DFT results

Crystal & System & Functional & Hf 6s share of the extra electron's orbital in the relaxed anion [%] & Hf 5d share of the extra electron's orbital in the relaxed anion [%] & Share of the extra electron's orbital in the relaxed anion that lies outside the free atoms' occupied shells [%] & Root-mean-square radius of the extra electron's orbital in the relaxed anion [Å] \\
\hline
gaseous HfF2Cl & name: chlorodifluorohafnium & ωB97M-V//ωB97X-D3(BJ) & 53 & 41 & 6 & 2.1 \\